compound  space group  theory  result
orthorhombic CrI2  -  r2SCAN+U+rVV10  bulk modulus 18 GPa
Zn7Ga4Al  P-3m1  r²SCAN  nearest neighbours (Zn–Zn) 2.64 Å; nearest neighbours (Zn–Al) 2.72 Å; nearest neighbours (Zn–Ga) 2.74 Å
MgRhCuIn  Pmmm  r²SCAN  states at the Fermi level per eV per atom of its element (Rh 4d) 0.73; states at the Fermi level per eV per atom of its element (Cu 3d) 0.095; states at the Fermi level per eV per atom of its element (In 5s) 0.069; states at the Fermi level per eV per atom of its element (In 5p) 0.44
Hf6ZnAl  P4/mmm  r²SCAN  mean Bader basin volume (Hf) 19.6 Å³; mean Bader basin volume (Zn) 20.7 Å³; mean Bader basin volume (Al) 21.3 Å³
Rb3Y2InS6  C2/m  r2SCAN+rVV10 shifted to the HSE06 gap  onset of direct absorption at 1 per μm 3.18 eV; calculated onset above band gap 0.17 eV; onset of direct absorption at 10 per μm 3.42 eV; direct absorption at 589 nm 0.00 per μm; efficiency of an ideal solar cell 0.5 μm thick by direct absorption 2.8 %
C6H14N4O6  P21/c  HSE  calculated band gap 4.71 eV
LiCuGeS3  P21/m  r2SCAN+rVV10  calculated band gap 0.33 eV
C5H11GdO8  P21/m  r2SCAN+rVV10  energy of formation -1.13 eV/atom